Calculations on HfTi$_{5}$In$_{4}$ (space group P4/mmm) with DFT-r2SCAN yield a bulk modulus of 101 GPa.
With DFT-r2SCAN, we obtain for SrRhCuSb$_{2}$ (space group P4/nmm) a bulk modulus of 82 GPa.
Calculations on AlSe (space group R3m) with r2SCAN+rVV10 yield a bulk modulus of 31 GPa.
With DFT-r2SCAN, we obtain for Mo$_{3}$PtGaN (space group P2$_{1}$3) a bulk modulus of 275 GPa.
With DFT-r2SCAN, we obtain for Sr$_{5}$Pt$_{2}$In (space group I4/mcm) a bulk modulus of 34 GPa.
Calculations on Cu$_{2}$SnTe$_{3}$ (space group Imm2) with r2SCAN+rVV10 yield a bulk modulus of 54 GPa.
Calculations on Pt$_{3}$AuZn$_{4}$ (space group P4/mmm) with DFT-r2SCAN yield a bulk modulus of 175 GPa.
With DFT-r2SCAN, we obtain for CaAg$_{2}$Si$_{2}$ (space group I4/mmm) a bulk modulus of 84 GPa.
With DFT-r2SCAN, we obtain for TaNb$_{3}$Ga$_{2}$ (space group Cmmm) a bulk modulus of 173 GPa.
With DFT-r2SCAN, we obtain for Sc$_{2}$RuRh (space group Fm$\bar{3}$m) a bulk modulus of 153 GPa.
Calculations on Zr$_{2}$CrCoIr$_{2}$Al$_{2}$ (space group P$\bar{4}$m2) with DFT-r2SCAN yield a bulk modulus of 171 GPa.
Calculations on Sc4As2PS (space group P2/m) with DFT-r2SCAN yield a bulk modulus of 98 GPa.
With r2SCAN+rVV10, we obtain for La$_{8}$PtSe$_{4}$S$_{3}$ (space group R$\bar{3}$m) a bulk modulus of 76 GPa.
With DFT-r2SCAN, we obtain for Ca$_{2}$Mg$_{3}$Al (space group R$\bar{3}$m) a bulk modulus of 37 GPa.
Calculations on Y6TeO12 (space group R-3) with DFT-r2SCAN yield a bulk modulus of 154 GPa.
Calculations on Cr6CN3 (space group P1) with DFT-r2SCAN yield a bulk modulus of 160 GPa.
Calculations on LaY$_{2}$Al$_{2}$ (space group P4/mbm) with DFT-r2SCAN yield a bulk modulus of 53 GPa.
Calculations on Ti$_{2}$MnIr$_{2}$ZnAl$_{2}$ (space group P$\bar{4}$m2) with DFT-r2SCAN yield a bulk modulus of 203 GPa.
Calculations on CaIn$_{2}$HfO$_{6}$ (space group R3) with DFT-r2SCAN yield a bulk modulus of 159 GPa.
With DFT-r2SCAN, we obtain for Ta$_{3}$RhAl$_{2}$C (space group Fd$\bar{3}$m) a bulk modulus of 234 GPa.
With DFT-r2SCAN, we obtain for Ag6MnGeS8 (space group F-43m) a bulk modulus of 61 GPa.
Calculations on Ba$_{3}$BiSb$_{2}$O$_{9}$ (space group P$\bar{3}$m1) with DFT-r2SCAN yield a bulk modulus of 130 GPa.
Calculations on CaLaMg$_{2}$Ni (space group P4/mmm) with DFT-r2SCAN yield a bulk modulus of 40 GPa.
With DFT-r2SCAN, we obtain for Y$_{2}$Sc (space group Cm) a bulk modulus of 44 GPa.